Calculated properties

* Ti2RhC(11-20) surface in R-3m, #166, slab thickness = 7.4 Å: DFT (r2SCAN) surface energy 2.46 J/m2
* Ba2BiSb3O8 in Cm, #8: PBEsol+D3 (remark: doubtful: it includes the strain energy of another functional's geometry) energy of mixing from BaBi2O4 and BaSb2O4 in the C2/m structure 0.889 meV/atom